[r2SCAN+rVV10//rev-vdW-DF2] the reaction Ru(hfac)2(CO)2(g) + BH3(g) → Ru(s) + BH2OC(CF3)(CHC(CF3)(O))(g) + Hhfac(g) + 2 CO(g), Hhfac: hexafluoroacetylacetone (enol), hfac: hexafluoroacetylacetonate (remark: this method missed its lab check, putting depositions too far uphill): ΔE_el for the reaction = 0.66 eV, Gibbs free energy of reaction at 200 °C and 1 bar partial pressure of each gas = -1.04 eV, Gibbs free energy of reaction at 300 °C and 1 bar partial pressure of each gas = -1.38 eV, Gibbs free energy of reaction at 400 °C and 1 bar partial pressure of each gas = -1.71 eV